Computed values

- Cu$_2$Au$_3$Zn$_2$ in No. 12: DFT-r2SCAN formation energy per atom -0.10 eV per atom
- Fe-langasite Sr$_3$Fe$_3$NbSi$_2$O$_{14}$: r2SCAN+U magnetic moment 0.22 μB per atom